formula; symmetry; case; theory; remark; substitution energy [eV]
orthorhombic La₅Rh₂Ge; Fmmm; substitutional tin impurity at the germanium site, 1 out of 4; r2SCAN+SOC; doubtful: it includes the strain energy of another functional's geometry; -0.05
rhombohedral Ti₃TaC₂N₂; R3̄m; substitutional zirconium impurity at the tantalum site, 1 out of 4; r2SCAN+SOC; -; -0.12
L12 ZrAl3; Pm-3m; Nb substituting for Zr, 1 in 8; DFT-r2SCAN; -; 0.88
tetragonal TaMoN; P4/nmm; substitutional selenium impurity at the nitrogen site, 1 out of 8; DFT-PBEsol; -; 5.41
tetragonal Hf₃Ge₂; P4/mbm; substitutional calcium impurity at the hafnium site (4-fold site), 1 out of 18; r2SCAN+SOC; doubtful: it includes the strain energy of another functional's geometry; 1.61
tetragonal Ti₇Bi; I4/mmm; substitutional niobium impurity at the titanium site (next to 4 Bi and 8 Ti), 1 out of 28; SevenNet-0 (machine-learned potential); -; 0.39
monoclinic YNi₃; C2/m; substitutional tantalum impurity at the yttrium site (16-fold site), 1 out of 9; PET-OMat-S (machine-learned potential); -; 0.98
monoclinic Hf₃Ni₂Si₄; C2/m; substitutional arsenic impurity at the silicon site (3-fold site), 1 out of 12; DFT (LDA); doubtful: it includes the strain energy of another functional's geometry; 0.94
orthorhombic CrSbSe₃; Pnma; substitutional mercury impurity at the antimony site, 1 out of 8; rMS-RPBEl; doubtful: it includes the strain energy of another functional's geometry; 1.26
Ga3Al4As2Sb5; P1; Ge substituting for Al (site 3 of 4), 1 in 8; DFT-PBEsol; -; 1.04
tetragonal FeIr₆Pt; P4/mmm; substitutional silver impurity at the iridium site (next to 2 Fe, 8 Ir and 2 Pt), 1 out of 24; mBEEF; doubtful: it includes the strain energy of another functional's geometry; 1.10
CsCl-type RuSi; Pm-3m; Mn substituting for Ru, 1 in 16; DFT-HSE06; -; 2.25
orthorhombic In₅Ga₃As₈; Pmm2; substitutional tin impurity at the arsenic site (site 1 of 6), 1 out of 16; DFT-PBEsol; doubtful; 1.24
tetragonal Mg₂AuIn; P4/mmm; substitutional copper impurity at the magnesium site, 1 out of 16; r2SCAN+SOC; -; 1.02
orthorhombic In₇P₃As₃Sb; Imm2; substitutional selenium impurity at the phosphorus site (site 2 of 3), 1 out of 6; DFT-r2SCAN; -; 0.16
orthorhombic LaCN₂F; Cmcm; substitutional arsenic impurity at the nitrogen site, 1 out of 20; PET-OMAD-S (machine-learned potential); -; 2.07